With r2SCAN+rVV10, we obtain for K2NaGaSb2 (Ibam) a nearest neighbours (Ga–Sb) of 2.75 Å, a nearest neighbours (Na–Sb) of 3.12 Å and a nearest neighbours (K–Sb) of 3.47 Å.